DFT results

| Formula | Symmetry | Case | Method | Remark | Result |
|---|---|---|---|---|---|
| 6-atom Mo cluster on clean beta-phase Si3N4(0001) | - | lowest-energy structure found, unreacted with the surface | HSE06+D3(BJ)//r2SCAN+rVV10 | the same calculation in r2SCAN+rVV10 missed its lab check; includes a change of depth between the clusters; the program warned about an electronic state; the surface is metastable, as it has a lower form; the flat form isn't level | energy to split into adsorbed clusters of 4 and 2 atoms -1.21 eV |
| SiH3N(CH3)2 adsorbed on silicon-terminated RhSi(011) with the MnP structure (lattice axes b < a < c) and a precoverage of 12.6 Si per nm² | - | in-plane cell area 1.58 nm² | RPBE//rev-vdW-DF2 | the same calculation in rev-vdW-DF2 missed its lab check on clean surfaces; the search may have missed a lower arrangement of the layer | adsorption energy (negative if bound) 0.33 eV |
| α-quartz SiO2 | P3221 | B on Si's site next to interstitial K, in its lowest form at each charge | HSEsol | not checked against measurements | transition level above valence band (+1/0) 1.24 eV |
| clean RuAl(110) surface | - | ordered monolayer of the alcohol C10H5F17O (R-OH → RO* + ½ H2, R = 1H,1H,2H,2H-perfluorodecyl) | r2SCAN+rVV10 on rev-vdW-DF2 geometries | not checked against measurements; r2SCAN+rVV10's magnetism here may be an artefact; a small difference, which magnifies errors | reaction energy per added molecule (on going from 2.28 to 2.66 per nm², negative if favourable) -1.9 eV; reaction energy per added molecule (on going from 2.66 to 3.19 per nm², negative if favourable) -2.1 eV |